Simulation summary

Q: What does r²SCAN give for a-Ge25Se75 (remark: a learned potential made the glass)?
A: The ε_s is 8.15.

Task: estimate the r²SCAN result for amorphous Hf78Y22 oxide (remark: a learned potential made the glass).
Answer: ε_s 18.2